ωB97M-V//ωB97X-D3(BJ) run on gas-phase insertion Si(CH3)3(N(CH3)2) + SiF2 → CH3N(CH3)Si(CH3)2SiF2CH3 finished: κ_Eck at 100 °C for the highest-lying TS = 1.1, κ_Eck at 200 °C for the highest-lying TS = 1.1, κ_Eck at 300 °C for the highest-lying TS = 1, κ_Eck at 400 °C for the highest-lying TS = 1